Calculated properties

Q: What does hybrid DFT (HSE06) give for O_i point defect near the interface of a-Al₂O₃ on a-In₃GaZn₂O₈ (2.5 Å into the amorphous In3GaZn2O8 from interface 2, bonded to 1 Ga + 2 In + 1 Zn at charge +1, bonded to 3 In + 1 Zn at charge -2) (remark: one site in one model; the glass itself may hold the carrier; the defect moves or rebonds away from this site; this method missed its lab check)?
A: The Fermi level above the amorphous In₃GaZn₂O₈ VBM at which charge states +1 and 0 have equal formation energy is 0.84 eV, the (+1/0) charge transition level below the CBM of amorphous In₃GaZn₂O₈ is 1.42 eV, the Fermi level above the amorphous Al₂O₃ VBM at which charge states +1 and 0 have equal formation energy is 1.33 eV and the (+1/0) charge transition level below the CBM of amorphous Al₂O₃ is 4.11 eV.

Q: What does hybrid DFT (HSE06) give for N_O with added H near the a-HfO₂/a-In₃GaZn₂O₈ interface (2.6 Å deep in a-In₃GaZn₂O₈, measured from interface 1) (remark: one site in one model; a metastable level; the glass itself may hold the carrier; the passivant doesn't stay bonded at the defect; includes a wider rearrangement of the stack; this method missed its lab check)?
A: The Fermi level above the amorphous In₃GaZn₂O₈ VBM at which charge states +4 and +3 have equal formation energy is 1.51 eV and the Fermi level above the amorphous In₃GaZn₂O₈ VBM at which charge states +3 and +2 have equal formation energy is 1.37 eV.